Simulation summary

BiSn₄La₃ (#140)
functional: r2SCAN
centroid of the occupied Sn 5p PDOS (EF = 0): -2.75 eV
number of 6s electrons per bismuth atom in filled states: 1.5
centroid of the occupied Bi 6s PDOS (EF = 0): -10.89 eV
number of 6p electrons per bismuth atom in filled states: 3.5
centroid of the occupied Bi 6p PDOS (EF = 0): -2.35 eV

NbMnCuS₄ (#74)
functional: r2SCAN
centroid of the occupied S 3p PDOS (EF = 0): -3.87 eV

Bi₂La₄SbTe (#10)
functional: r2SCAN+rVV10
centroid of the occupied Te 5s PDOS (EF = 0): -12.04 eV
number of 5p electrons per tellurium atom in filled states: 4.4
centroid of the occupied Te 5p PDOS (EF = 0): -3.81 eV

Au₅Ge₂Te₇ (#5)
functional: r2SCAN+rVV10
centroid of the occupied Te 5s PDOS (EF = 0): -11.87 eV
number of 5p electrons per tellurium atom in filled states: 4.3
centroid of the occupied Te 5p PDOS (EF = 0): -3.48 eV